Relaxed structures from a DFT study of Ca on Mg's site in MgZnSe2 (P-4m2)

They can include metastable forms and reference structures, such as a clean host or a free molecule. Learned potentials proposed many of the starting structures, and made any amorphous part.

A periodic cell (CaMg11Se24Zn12), relaxed in r2SCAN+rVV10:
48
Lattice="-4.0806 -8.1612 -5.8158 4.0806 -8.1612 5.8158 -8.1612 4.0806 5.8158" pbc="T T T"
Zn -2.007 -10.244 -2.862
Zn -6.14 -6.088 -2.868
Zn -2.001 -6.079 -2.852
Se -2.026 -12.289 -1.513
Se -6.125 -8.151 -1.52
Se -2.034 -8.161 -1.543
Se -6.095 -4.047 -1.505
Se -2.015 -4.038 -1.497
Mg -8.162 -8.155 -0.001
Mg -4.07 -8.141 -0.024
Ca -12.237 -4.083 0.004
Mg -8.119 -4.068 0.01
Mg -4.059 -4.069 0.011
Se -4.054 -10.187 1.473
Se -0.028 -10.188 1.493
Se -8.165 -6.116 1.525
Se -4.088 -6.116 1.517
Se -0.04 -6.135 1.5
Se -8.161 -2.032 1.536
Se -4.075 -2.035 1.54
Se 0.016 -14.109 1.666
Se -0.002 -2.211 1.676
Zn -6.087 -10.178 2.842
Zn -2.047 -10.196 2.896
Zn -6.121 -6.121 2.9
Zn -2.057 -6.121 2.906
Zn -6.117 -2.042 2.909
Zn -2.07 -2.067 2.972
Se -5.94 -12.241 4.148
Se 1.872 -8.17 4.15
Se -6.13 -8.168 4.269
Se -2.088 -8.163 4.276
Se -6.123 -4.084 4.283
Se -2.063 -4.113 4.325
Se -6.114 0.004 4.282
Mg -4.106 -8.167 5.809
Mg -0.053 -8.185 5.788
Mg -8.155 -8.136 5.81
Mg -8.166 -4.079 5.797
Mg -4.102 -4.093 5.83
Mg 0.004 -4.093 5.807
Mg -8.141 -0.023 5.821
Se -4.08 -6.136 7.339
Se 0.039 -6.149 7.306
Se -4.085 -2.038 7.328
Zn -6.152 -6.15 8.666
Zn -2 -6.149 8.668
Zn -6.156 -2.027 8.662

A periodic cell (CaMg11Se24Zn12, charge +2), relaxed in r2SCAN+rVV10 with forces of up to 0.18 eV/Å left:
48
Lattice="-4.0806 -8.1612 -5.8158 4.0806 -8.1612 5.8158 -8.1612 4.0806 5.8158" pbc="T T T"
Zn -2.124 -10.329 -2.977
Zn -6.499 -6.246 -2.996
Se -5.91 -4.201 -1.764
Se -6.196 -8.182 -1.566
Se -2.058 -8.134 -1.598
Se -2.204 -12.14 -1.525
Se -1.953 -4.024 -1.39
Mg -7.92 -4.182 -0.307
Mg -4.151 -8.115 -0.055
Mg -4.1 -4.138 0.025
Mg 0.119 -4.102 0.19
Se -0.817 -14.428 0.87
Ca -10.771 -3.806 1.143
Se -8.237 -6.057 1.447
Se -8.16 -2.085 1.379
Se -0.046 -10.291 1.475
Se -4.099 -10.152 1.468
Se -4.104 -6.147 1.529
Se -4.086 -2.051 1.455
Se -0.081 -2.013 1.535
Se 0.03 -6.214 1.621
Zn -6.116 -10.194 2.864
Zn -2.11 -10.229 2.855
Zn -2.069 -6.162 2.923
Zn -6.174 -6.118 2.859
Zn -6.065 -2.064 2.857
Zn -2.096 -2.095 2.92
Zn 2.06 -6.051 3.038
Zn -9.435 -1.943 3.402
Se -6.034 -12.207 4.241
Se -6.112 -8.147 4.249
Se -6.19 -4.081 4.233
Se -1.958 -8.235 4.252
Se -2.145 -4.117 4.277
Se -6.178 -0.07 4.291
Se 2.419 -7.671 4.899
Mg -8.243 -8.104 5.579
Mg -4.026 -8.106 5.72
Mg -8.146 -4.113 5.836
Mg -0.15 -4.058 5.838
Mg -4.175 -4.023 5.798
Mg -4.125 -0.029 5.82
Mg 0.027 -8.104 5.851
Se -4.131 -6.101 7.315
Se -0.335 -6.101 7.333
Se -4.126 -2.033 7.385
Zn -6.149 -6.633 8.364
Zn -2.218 -6.138 8.864

A periodic cell (CaMg11Se24Zn12, charge +1, atomic moments summing to 0.6 μB), relaxed in r2SCAN+rVV10 with forces of up to 0.17 eV/Å left:
48
Lattice="-4.0806 -8.1612 -5.8158 4.0806 -8.1612 5.8158 -8.1612 4.0806 5.8158" pbc="T T T"
Zn -6.312 -6.212 -3.039
Zn -2.14 -10.446 -2.896
Se -5.909 -4.146 -1.742
Se -6.199 -8.159 -1.555
Se -2.089 -8.147 -1.603
Se -2.101 -12.288 -1.473
Se -1.982 -3.969 -1.444
Mg -7.925 -4.168 -0.334
Mg -0.031 -8.199 0.01
Mg -4.162 -8.125 -0.044
Mg -4.069 -4.115 0.017
Mg 0.053 -4.099 0.108
Se -0.527 -14.429 1.066
Ca -10.702 -3.983 1.129
Se -8.272 -6.054 1.448
Se -8.191 -2.108 1.392
Se -4.076 -10.168 1.464
Se -4.136 -6.135 1.522
Se -4.121 -2.048 1.482
Se 0.067 -10.204 1.563
Se -0.024 -6.183 1.56
Se -0.091 -2.101 1.601
Zn -2.04 -10.174 2.826
Zn -6.118 -10.183 2.856
Zn -2.089 -6.159 2.913
Zn -6.201 -6.101 2.872
Zn -6.11 -2.057 2.879
Zn -2.135 -2.077 2.948
Zn 2.03 -6.171 2.951
Zn -9.632 -1.902 3.316
Se -6.04 -12.224 4.195
Se -6.167 -8.138 4.239
Se -2.061 -8.204 4.278
Se -6.196 -4.075 4.254
Se -2.127 -4.119 4.283
Se -6.189 -0.032 4.26
Se 2.17 -8.062 4.469
Mg -0.002 -8.151 5.79
Mg -8.182 -8.126 5.784
Mg -4.129 -8.113 5.761
Mg -4.153 -4.054 5.808
Mg -0.101 -4.08 5.815
Mg -4.148 -0.01 5.79
Se -4.14 -6.106 7.32
Se -0.195 -6.131 7.299
Se -4.118 -2.02 7.34
Zn -2.145 -6.126 8.733
Zn -6.049 -5.964 8.798

A periodic cell (CaMg11Se24Zn12, charge +3, atomic moments summing to 0.7 μB), relaxed in r2SCAN+rVV10 with forces of up to 0.11 eV/Å left:
48
Lattice="-4.0806 -8.1612 -5.8158 4.0806 -8.1612 5.8158 -8.1612 4.0806 5.8158" pbc="T T T"
Zn -6.511 -6.225 -2.944
Se -5.931 -4.182 -1.739
Se -2.233 -12.156 -1.552
Se -6.19 -8.185 -1.572
Se -2.07 -8.143 -1.6
Se -1.961 -4.034 -1.386
Mg -7.939 -4.159 -0.288
Mg -4.157 -8.115 -0.052
Mg 0.009 -8.198 0.018
Mg -4.102 -4.152 0.029
Mg 0.118 -4.129 0.177
Se -0.811 -14.315 0.936
Ca -10.804 -3.784 1.14
Se -8.238 -6.069 1.429
Se -8.189 -2.083 1.368
Se -0.041 -10.286 1.483
Se -4.078 -10.156 1.468
Se -4.082 -6.157 1.536
Se -4.1 -2.074 1.47
Se -0.097 -2.03 1.538
Se 0.057 -6.23 1.639
Zn -10.237 -6.222 2.84
Zn -6.156 -6.122 2.845
Zn -6.099 -2.086 2.846
Zn -6.089 -10.2 2.854
Zn -2.093 -10.221 2.862
Zn -2.046 -6.166 2.931
Zn -2.117 -2.096 2.927
Zn -9.448 -1.95 3.399
Se -6.085 -12.229 4.223
Se -6.106 -8.157 4.224
Se -6.213 -4.097 4.218
Se -1.935 -8.234 4.262
Se -2.152 -4.12 4.269
Se -6.184 -0.091 4.278
Se 2.49 -7.591 5.01
Mg -8.232 -8.038 5.54
Mg -4.024 -8.105 5.709
Mg -0.18 -4.054 5.843
Mg -4.199 -4.044 5.768
Mg -4.125 -0.034 5.791
Mg 0.02 -8.132 5.897
Se -4.139 -6.103 7.306
Se -0.322 -6.097 7.343
Se -4.091 -2.051 7.361
Zn -6.145 -6.646 8.369
Zn -2.235 -6.174 8.841
Zn -6.038 -1.959 8.786

A periodic cell (CaMg23Se48Zn24), relaxed in r2SCAN+rVV10:
96
Lattice="0 8.1612 11.6317 8.1612 -12.2419 0 8.1612 12.2419 0" pbc="T T T"
Mg 8.168 -8.1 0
Mg 4.084 -4.084 0.004
Mg 8.169 -4.061 -0.001
Mg 12.253 -4.083 0.005
Mg 4.134 -0.002 -0.001
Mg 8.164 -0.006 0.002
Mg 4.083 4.076 -0.001
Mg 8.166 8.097 0.009
Ca 8.16 12.241 0.006
Se 8.166 -6.079 1.537
Se 4.081 -2.043 1.531
Se 8.165 -2.034 1.533
Se 12.249 -2.042 1.533
Se 4.081 2.037 1.53
Se 8.167 2.024 1.52
Se 12.255 2.036 1.527
Se 4.085 6.115 1.526
Se 8.166 6.066 1.529
Se 12.247 6.113 1.522
Se 8.173 -10.026 1.643
Se 8.164 10.027 1.649
Zn 6.121 -6.12 2.908
Zn 10.209 -6.117 2.911
Zn 6.123 -2.043 2.909
Zn 10.206 -2.043 2.909
Zn 6.129 2.033 2.898
Zn 10.206 2.028 2.894
Zn 14.27 2.079 2.946
Zn 6.125 6.108 2.905
Zn 10.208 6.104 2.903
Zn 2.071 2.081 2.959
Zn 6.099 10.163 2.962
Zn 10.23 10.161 2.955
Se 6.125 -4.081 4.29
Se 10.205 -4.078 4.293
Se 2.04 0.003 4.284
Se 6.127 -0.001 4.286
Se 10.206 -0.002 4.287
Se 14.295 0.005 4.28
Se 2.07 4.112 4.332
Se 6.139 4.064 4.279
Se 10.197 4.059 4.276
Se 14.266 4.108 4.326
Se 6.106 8.121 4.323
Se 10.225 8.12 4.319
Mg 8.164 -4.084 5.814
Mg 4.079 0.017 5.799
Mg 8.165 0 5.812
Mg 12.254 0.022 5.798
Mg 0.004 4.084 5.824
Mg 4.121 4.066 5.822
Mg 8.168 4.07 5.814
Mg 12.215 4.064 5.816
Mg 4.069 8.146 5.832
Mg 8.166 8.145 5.822
Mg 12.26 8.144 5.828
Mg 8.166 12.243 5.817
Se 8.167 -6.12 7.349
Se 8.165 -2.041 7.337
Se 8.167 2.035 7.347
Se 4.116 6.095 7.332
Se 8.165 6.104 7.345
Se 12.219 6.092 7.327
Se 4.111 10.223 7.301
Se 8.164 10.197 7.332
Se 12.219 10.218 7.301
Se 8.167 14.281 7.346
Se 4.089 2.034 7.351
Se 12.244 2.036 7.351
Zn 6.09 -2.02 8.673
Zn 10.239 -2.019 8.672
Zn 6.128 2.035 8.732
Zn 10.205 2.037 8.732
Zn 2.077 6.091 8.689
Zn 6.134 6.113 8.734
Zn 10.2 6.113 8.726
Zn 14.257 6.087 8.687
Zn 6.126 10.199 8.713
Zn 10.202 10.198 8.711
Zn 6.126 14.277 8.729
Zn 10.206 14.278 8.729
Se 2.209 8.162 9.986
Se 14.118 8.159 9.983
Se 6.13 -0.011 10.103
Se 10.206 -0.009 10.103
Se 2.043 4.077 10.11
Se 6.126 4.075 10.114
Se 10.213 4.078 10.113
Se 14.292 4.075 10.109
Se 6.153 8.162 10.095
Se 10.176 8.16 10.094
Se 6.122 12.232 10.103
Se 10.211 12.232 10.101
Mg 12.193 8.156 11.629
Mg 8.166 12.212 11.618
Mg 12.249 12.233 11.628

A periodic cell (CaMg11Se24Zn12, charge +2), relaxed in HSE06:
48
Lattice="-4.0806 -8.1612 -5.8158 4.0806 -8.1612 5.8158 -8.1612 4.0806 5.8158" pbc="T T T"
Zn -2.123 -10.347 -2.969
Zn -6.481 -6.246 -3.002
Se -5.901 -4.199 -1.759
Se -6.197 -8.18 -1.559
Se -2.069 -8.136 -1.606
Se -2.203 -12.158 -1.506
Se -1.952 -4.012 -1.374
Mg -7.915 -4.18 -0.311
Mg -4.151 -8.109 -0.058
Mg 0.003 -8.195 0.011
Mg -4.099 -4.138 0.03
Mg 0.123 -4.094 0.192
Se -0.804 -14.456 0.847
Ca -10.771 -3.827 1.132
Se -8.243 -6.05 1.439
Se -8.176 -2.092 1.371
Se -4.085 -2.046 1.449
Se -0.046 -10.29 1.465
Se -4.099 -10.145 1.458
Se -4.106 -6.148 1.528
Se -0.077 -2.003 1.53
Se 0.03 -6.215 1.605
Zn -6.118 -10.195 2.863
Zn -2.108 -10.228 2.855
Zn -2.063 -6.16 2.921
Zn -6.178 -6.114 2.863
Zn -6.068 -2.062 2.851
Zn -2.093 -2.093 2.921
Zn 2.058 -6.063 3.034
Zn -9.444 -1.936 3.408
Se -6.196 -4.077 4.24
Se -6.039 -12.198 4.262
Se -1.962 -8.231 4.263
Se -6.117 -8.149 4.255
Se -2.148 -4.117 4.286
Se -6.182 -0.069 4.293
Se 2.432 -7.677 4.917
Mg -8.242 -8.117 5.589
Mg -4.034 -8.108 5.721
Mg -0.156 -4.057 5.843
Mg -4.181 -4.021 5.797
Mg -4.13 -0.024 5.816
Mg 0.032 -8.099 5.851
Se -4.118 -6.098 7.306
Se -0.324 -6.1 7.328
Se -4.13 -2.031 7.377
Zn -6.143 -6.625 8.368
Zn -2.208 -6.128 8.868

A periodic cell (CaMg11Se24Zn12), relaxed in HSE06:
48
Lattice="-4.0806 -8.1612 -5.8158 4.0806 -8.1612 5.8158 -8.1612 4.0806 5.8158" pbc="T T T"
Zn -2.011 -10.238 -2.861
Zn -6.135 -6.086 -2.866
Zn -2.005 -6.081 -2.857
Se -2.027 -12.288 -1.509
Se -6.124 -8.154 -1.518
Se -2.034 -8.158 -1.535
Se -6.096 -4.045 -1.496
Se -2.014 -4.039 -1.494
Mg -8.161 -8.155 -0.001
Mg -4.07 -8.139 -0.024
Ca -12.236 -4.084 0
Mg -8.123 -4.068 0.01
Mg -4.056 -4.067 0.013
Se -4.056 -10.188 1.465
Se -0.025 -10.191 1.485
Se -8.169 -6.116 1.519
Se -4.089 -6.115 1.512
Se -0.038 -6.134 1.494
Se -8.162 -2.031 1.53
Se -4.073 -2.033 1.533
Se 0.016 -14.127 1.646
Se 0.001 -2.194 1.656
Zn -6.088 -10.182 2.844
Zn -2.048 -10.198 2.892
Zn -6.124 -6.119 2.899
Zn -2.057 -6.123 2.907
Zn -6.116 -2.037 2.909
Zn -2.066 -2.071 2.967
Se -5.954 -12.241 4.166
Se 1.886 -8.169 4.171
Se -6.132 -8.169 4.272
Se -2.09 -8.167 4.282
Se -6.123 -4.081 4.287
Se -2.064 -4.115 4.332
Se -6.113 0.008 4.289
Mg -4.11 -8.167 5.809
Mg -0.051 -8.184 5.787
Mg -8.155 -8.142 5.809
Mg -8.165 -4.08 5.796
Mg -4.105 -4.094 5.832
Mg 0.005 -4.095 5.808
Mg -8.14 -0.02 5.821
Se -4.08 -6.137 7.336
Se 0.042 -6.15 7.303
Se -4.087 -2.038 7.325
Zn -6.151 -6.143 8.671
Zn -1.999 -6.146 8.67
Zn -6.156 -2.032 8.669

A periodic cell (CaMg11Se24Zn12, charge +1, net moment 1 μB), relaxed in HSE06:
48
Lattice="-4.0806 -8.1612 -5.8158 4.0806 -8.1612 5.8158 -8.1612 4.0806 5.8158" pbc="T T T"
Zn -6.102 -6.088 -2.844
Se -1.995 -12.264 -1.506
Se -6.096 -8.157 -1.508
Se -2.018 -8.154 -1.529
Se -6.126 -4.056 -1.472
Se -2.014 -4.052 -1.495
Mg -4.046 -12.26 0
Mg -8.139 -8.143 -0.007
Mg -4.048 -8.147 -0.011
Mg -8.178 -4.069 0.023
Mg -4.063 -4.064 0.009
Se -4.055 -10.199 1.487
Se -0.041 -10.21 1.472
Se -8.146 -6.118 1.525
Se -4.065 -6.112 1.514
Se -0.032 -6.129 1.486
Se -8.142 -2.03 1.535
Se 0.024 -14.165 1.624
Se 0.02 -2.171 1.638
Se -4.046 -2.054 1.56
Zn -6.077 -10.2 2.882
Zn -2.047 -10.242 2.903
Zn -10.151 -6.128 2.94
Zn -6.104 -6.112 2.895
Zn -2.049 -6.087 2.909
Zn -10.157 -2.018 2.941
Zn -6.108 -2.045 2.92
Zn -2.028 -2.07 2.981
Se 1.672 -8.159 4.033
Se -6.067 -12.238 4.23
Se -2.043 -8.165 4.241
Se -6.076 -8.165 4.261
Se -6.102 -4.085 4.292
Se -2.037 -4.109 4.348
Se -6.094 0.005 4.286
Mg -8.103 -8.173 5.797
Mg -4.071 -8.17 5.827
Ca 3.881 -8.171 5.776
Mg -8.145 -4.086 5.784
Mg -4.094 -4.087 5.83
Mg -8.118 0.002 5.804
Mg -0.103 -8.178 5.904
Se -4.066 -6.128 7.342
Se 0.05 -6.124 7.346
Se -4.065 -2.032 7.328
Zn -6.145 -6.219 8.632
Zn -6.124 -1.939 8.636
Zn -1.998 -6.129 8.714

A periodic cell (CaMg11Se24Zn12, charge +1, net moment 1 μB), relaxed in HSE06:
48
Lattice="-4.0806 -8.1612 -5.8158 4.0806 -8.1612 5.8158 -8.1612 4.0806 5.8158" pbc="T T T"
Zn -6.314 -6.211 -3.03
Zn -2.142 -10.461 -2.887
Se -5.901 -4.142 -1.733
Se -2.091 -8.153 -1.616
Se -2.097 -12.311 -1.457
Se -6.202 -8.159 -1.546
Se -1.985 -3.958 -1.436
Mg -7.92 -4.166 -0.33
Mg -4.155 -8.124 -0.053
Mg -0.036 -8.198 0.006
Mg -4.066 -4.114 0.024
Mg 0.052 -4.095 0.107
Se -0.512 -14.423 1.066
Ca -10.72 -4 1.101
Se -8.282 -6.049 1.445
Se -8.209 -2.114 1.379
Se -4.079 -10.165 1.453
Se -0.026 -6.182 1.55
Se -4.133 -6.139 1.516
Se -4.118 -2.042 1.476
Se 0.071 -10.2 1.558
Se -0.083 -2.094 1.593
Zn -2.041 -10.173 2.824
Zn -6.123 -10.188 2.852
Zn -2.086 -6.154 2.917
Zn -6.2 -6.098 2.867
Zn -6.117 -2.059 2.868
Zn -2.128 -2.076 2.944
Zn 2.028 -6.19 2.953
Zn -9.654 -1.897 3.306
Se -6.031 -12.219 4.211
Se -6.169 -8.14 4.238
Se -2.063 -8.203 4.287
Se -6.199 -4.074 4.259
Se -2.13 -4.115 4.294
Se -6.192 -0.033 4.261
Se 2.208 -8.055 4.506
Mg 0.013 -8.151 5.776
Mg -8.176 -8.117 5.781
Mg -4.135 -8.114 5.761
Mg -4.159 -4.057 5.81
Mg -0.103 -4.082 5.82
Mg -4.156 -0.008 5.792
Se -4.141 -6.106 7.321
Se -0.188 -6.139 7.292
Se -4.123 -2.022 7.333
Zn -2.142 -6.12 8.739
Zn -6.05 -5.952 8.81

A periodic cell (CaMg11Se24Zn12, charge +3, net moment 1 μB), relaxed in HSE06 with forces of up to 0.14 eV/Å left:
48
Lattice="-4.0806 -8.1612 -5.8158 4.0806 -8.1612 5.8158 -8.1612 4.0806 5.8158" pbc="T T T"
Zn -6.507 -6.229 -2.921
Se -5.929 -4.178 -1.729
Se -6.19 -8.192 -1.554
Se -2.08 -8.154 -1.611
Se -2.231 -12.191 -1.533
Se -1.962 -4.02 -1.371
Mg -7.952 -4.163 -0.297
Mg 0 -8.2 0.006
Mg -4.152 -8.117 -0.048
Mg -4.105 -4.163 0.032
Mg 0.12 -4.112 0.177
Se -0.784 -14.315 0.943
Ca -10.78 -3.8 1.141
Se -8.239 -6.062 1.423
Se -8.204 -2.089 1.362
Se -0.049 -10.284 1.466
Se -4.076 -10.155 1.459
Se -4.083 -6.162 1.529
Se -4.097 -2.087 1.466
Se -0.101 -1.994 1.513
Se 0.049 -6.229 1.617
Zn -10.235 -6.247 2.84
Zn -6.156 -6.12 2.843
Zn -6.097 -2.082 2.845
Zn -6.083 -10.206 2.86
Zn -2.095 -10.22 2.864
Zn -2.053 -6.168 2.931
Zn -2.122 -2.095 2.931
Zn -9.45 -1.943 3.411
Se -6.102 -8.157 4.226
Se -6.218 -4.093 4.223
Se -6.114 -12.225 4.255
Se -1.936 -8.231 4.273
Se -2.148 -4.122 4.277
Se -6.19 -0.087 4.282
Se 2.499 -7.545 5.07
Mg -8.219 -8.031 5.533
Mg -4.03 -8.109 5.708
Mg -4.199 -4.05 5.759
Mg -4.136 -0.025 5.791
Mg -0.008 -8.147 5.924
Mg -0.187 -4.054 5.852
Se -4.127 -6.105 7.292
Se -0.302 -6.099 7.336
Se -4.071 -2.054 7.337
Zn -6.144 -6.669 8.344
Zn -6.028 -1.942 8.722
Zn -2.225 -6.164 8.842

A periodic cell (CaMg11Se24Zn12, charge +3, net moment 1 μB), relaxed in DD-RSH-CAM with forces of up to 0.10 eV/Å left:
48
Lattice="-4.0806 -8.1612 -5.8158 4.0806 -8.1612 5.8158 -8.1612 4.0806 5.8158" pbc="T T T"
Zn -2.121 -10.362 -2.96
Zn -6.503 -6.229 -2.88
Se -5.919 -4.17 -1.707
Se -2.081 -8.155 -1.602
Se -2.223 -12.237 -1.517
Se -6.196 -8.201 -1.528
Se -1.966 -3.997 -1.365
Mg -7.951 -4.161 -0.308
Mg -4.147 -8.126 -0.052
Mg -0.012 -8.219 -0.004
Mg -4.096 -4.171 0.029
Mg 0.105 -4.075 0.174
Se -0.739 -14.331 0.988
Ca -10.72 -3.815 1.185
Se -0.052 -10.298 1.443
Se -4.073 -10.163 1.442
Se -8.273 -6.057 1.417
Se -8.211 -2.086 1.353
Se -4.084 -6.17 1.516
Se -4.098 -2.106 1.469
Se -0.106 -1.965 1.476
Se 0.025 -6.222 1.561
Zn -6.174 -6.119 2.824
Zn -6.1 -2.083 2.846
Zn -6.074 -10.213 2.867
Zn -2.093 -10.224 2.857
Zn -2.057 -6.163 2.931
Zn -2.103 -2.094 2.927
Zn -9.416 -1.93 3.446
Se -6.103 -8.153 4.228
Se -6.228 -4.099 4.229
Se -6.107 -12.213 4.285
Se -1.93 -8.232 4.281
Se -2.141 -4.121 4.283
Se -6.2 -0.08 4.286
Se 2.486 -7.507 5.125
Mg -8.216 -8.049 5.527
Mg -4.032 -8.114 5.699
Mg -4.198 -4.065 5.739
Mg -0.185 -4.063 5.848
Mg -4.149 -0.017 5.788
Mg -0.057 -8.158 5.975
Se -4.117 -6.108 7.268
Se -0.285 -6.092 7.343
Se -4.05 -2.064 7.298
Zn -6.14 -6.654 8.338
Zn -6.035 -1.894 8.609
Zn -2.222 -6.14 8.849

A periodic cell (CaMg11Se24Zn12, charge +2), relaxed in DD-RSH-CAM:
48
Lattice="-4.0806 -8.1612 -5.8158 4.0806 -8.1612 5.8158 -8.1612 4.0806 5.8158" pbc="T T T"
Zn -2.12 -10.359 -2.955
Zn -6.471 -6.246 -3.001
Se -5.898 -4.196 -1.743
Se -2.075 -8.136 -1.605
Se -2.211 -12.175 -1.487
Se -6.198 -8.18 -1.542
Se -1.952 -3.993 -1.351
Mg -7.911 -4.174 -0.306
Mg -4.15 -8.108 -0.063
Mg -0.005 -8.204 0.006
Mg -4.097 -4.138 0.03
Mg 0.122 -4.09 0.196
Se -0.793 -14.466 0.835
Ca -10.759 -3.831 1.129
Se -0.049 -10.291 1.449
Se -4.099 -10.142 1.44
Se -8.248 -6.049 1.424
Se -8.189 -2.091 1.36
Se -4.083 -2.046 1.43
Se -4.108 -6.149 1.512
Se -0.068 -2.005 1.523
Se 0.024 -6.219 1.582
Zn -6.068 -2.063 2.842
Zn -6.118 -10.189 2.858
Zn -2.108 -10.226 2.854
Zn -2.066 -6.159 2.921
Zn -6.182 -6.114 2.861
Zn -2.092 -2.091 2.92
Zn 2.055 -6.075 3.026
Zn -9.429 -1.923 3.429
Se -6.023 -12.196 4.266
Se -1.961 -8.23 4.279
Se -6.121 -8.148 4.273
Se -6.201 -4.074 4.252
Se -2.151 -4.116 4.298
Se -6.187 -0.074 4.304
Se 2.433 -7.69 4.933
Mg -8.247 -8.122 5.592
Mg -4.034 -8.111 5.72
Mg -0.164 -4.058 5.846
Mg -4.183 -4.021 5.793
Mg -4.134 -0.023 5.814
Mg 0.032 -8.097 5.854
Se -4.117 -6.098 7.285
Se -0.319 -6.1 7.317
Se -4.132 -2.03 7.36
Zn -6.143 -6.602 8.382
Zn -2.211 -6.128 8.865

A periodic cell (CaMg11Se24Zn12, charge +1, net moment 1 μB), relaxed in DD-RSH-CAM:
48
Lattice="-4.0806 -8.1612 -5.8158 4.0806 -8.1612 5.8158 -8.1612 4.0806 5.8158" pbc="T T T"
Zn -6.315 -6.214 -3.028
Zn -2.138 -10.467 -2.873
Se -5.896 -4.143 -1.72
Se -2.094 -8.156 -1.616
Se -6.203 -8.159 -1.529
Se -2.102 -12.318 -1.433
Se -1.986 -3.947 -1.414
Mg -7.914 -4.163 -0.327
Mg -4.152 -8.124 -0.057
Mg -0.04 -8.204 0.002
Mg -4.065 -4.112 0.026
Mg 0.051 -4.094 0.111
Se -0.496 -14.423 1.06
Ca -10.71 -4.009 1.091
Se -4.078 -10.163 1.435
Se -8.287 -6.047 1.429
Se -8.222 -2.116 1.364
Se 0.073 -10.201 1.544
Se -0.029 -6.186 1.531
Se -4.134 -6.14 1.499
Se -4.12 -2.04 1.459
Se -0.076 -2.1 1.588
Zn -6.124 -10.183 2.846
Zn -2.041 -10.174 2.823
Zn -2.087 -6.155 2.917
Zn -6.202 -6.097 2.864
Zn -6.121 -2.06 2.859
Zn -2.129 -2.073 2.941
Zn 2.025 -6.193 2.957
Zn -9.655 -1.888 3.312
Se -6.01 -12.218 4.211
Se -2.065 -8.205 4.303
Se -6.17 -8.139 4.252
Se -6.202 -4.073 4.271
Se -2.131 -4.114 4.306
Se -6.196 -0.038 4.274
Se 2.222 -8.045 4.541
Mg 0.015 -8.15 5.772
Mg -8.177 -8.114 5.78
Mg -4.137 -8.115 5.761
Mg -4.16 -4.058 5.808
Mg -0.109 -4.083 5.823
Mg -4.159 -0.007 5.791
Se -4.148 -6.107 7.306
Se -0.188 -6.141 7.277
Se -4.128 -2.022 7.317
Zn -2.146 -6.125 8.736
Zn -6.052 -5.943 8.82

A periodic cell (CaMg11Se24Zn12), relaxed in DD-RSH-CAM with forces of up to 0.17 eV/Å left:
48
Lattice="-4.0806 -8.1612 -5.8158 4.0806 -8.1612 5.8158 -8.1612 4.0806 5.8158" pbc="T T T"
Zn -2.013 -10.241 -2.861
Zn -6.134 -6.083 -2.867
Zn -2.008 -6.079 -2.857
Se -2.023 -12.292 -1.493
Se -6.125 -8.153 -1.507
Se -2.033 -8.158 -1.525
Se -6.094 -4.043 -1.476
Se -2.01 -4.036 -1.479
Mg -8.161 -8.155 -0.002
Mg -4.069 -8.138 -0.027
Ca -12.237 -4.083 -0.001
Mg -8.126 -4.067 0.009
Mg -4.052 -4.066 0.013
Se -4.056 -10.186 1.447
Se -0.026 -10.192 1.466
Se -8.171 -6.115 1.504
Se -4.088 -6.115 1.498
Se -0.037 -6.134 1.474
Se -8.164 -2.033 1.516
Se -4.072 -2.03 1.518
Se 0.016 -14.138 1.624
Se 0.003 -2.182 1.634
Zn -6.088 -10.185 2.845
Zn -2.047 -10.199 2.892
Zn -6.125 -6.12 2.899
Zn -2.055 -6.123 2.907
Zn 2.004 -6.115 2.855
Zn -6.117 -2.036 2.908
Zn -2.063 -2.072 2.966
Se -5.966 -12.242 4.189
Se 1.899 -8.17 4.194
Se -6.134 -8.172 4.287
Se -2.094 -8.167 4.299
Se -6.123 -4.081 4.302
Se -6.115 0.011 4.304
Se -2.066 -4.115 4.351
Mg -4.113 -8.168 5.811
Mg -0.049 -8.186 5.783
Mg -8.155 -8.146 5.811
Mg -8.166 -4.08 5.795
Mg -4.106 -4.095 5.836
Mg 0.007 -4.097 5.808
Mg -8.141 -0.016 5.823
Se 0.045 -6.155 7.285
Se -4.082 -6.138 7.326
Se -4.087 -2.037 7.312
Zn -6.154 -6.142 8.673
Zn -1.998 -6.144 8.67

A periodic cell (CaMg11Se24Zn12, charge +1, net moment 1 μB), relaxed in DD-RSH-CAM:
48
Lattice="-4.0806 -8.1612 -5.8158 4.0806 -8.1612 5.8158 -8.1612 4.0806 5.8158" pbc="T T T"
Zn -6.103 -6.085 -2.837
Se -1.994 -12.262 -1.482
Se -6.097 -8.157 -1.494
Se -2.022 -8.154 -1.515
Se -6.124 -4.054 -1.453
Se -2.01 -4.054 -1.471
Mg -4.048 -12.255 0.002
Mg -8.138 -8.144 -0.007
Mg -4.051 -8.147 -0.011
Mg -8.176 -4.071 0.023
Mg -4.065 -4.069 0.011
Se -4.054 -10.197 1.471
Se -0.042 -10.2 1.461
Se -8.146 -6.119 1.509
Se -4.066 -6.115 1.498
Se -0.033 -6.141 1.477
Se -4.044 -2.058 1.547
Se -8.142 -2.029 1.518
Se 0.023 -14.155 1.613
Se 0.018 -2.179 1.627
Zn -6.073 -10.196 2.881
Zn -2.051 -10.247 2.902
Zn -10.149 -6.129 2.941
Zn -6.105 -6.112 2.894
Zn -2.053 -6.082 2.908
Zn -10.154 -2.017 2.942
Zn -6.108 -2.046 2.921
Zn -2.029 -2.072 2.987
Se 1.623 -8.16 4.011
Se -6.065 -12.237 4.243
Se -6.071 -8.163 4.28
Se -2.027 -8.165 4.252
Se -6.102 -4.086 4.306
Se -6.093 0.003 4.302
Se -2.036 -4.111 4.367
Mg -8.098 -8.164 5.799
Mg -4.065 -8.17 5.824
Ca 3.878 -8.17 5.775
Mg -8.145 -4.087 5.777
Mg -4.093 -4.086 5.828
Mg -8.113 -0.007 5.809
Mg -0.114 -8.178 5.923
Se -4.059 -6.128 7.325
Se 0.054 -6.12 7.332
Se -4.059 -2.034 7.311
Zn -6.142 -6.241 8.618
Zn -6.12 -1.916 8.622
Zn -1.994 -6.13 8.714
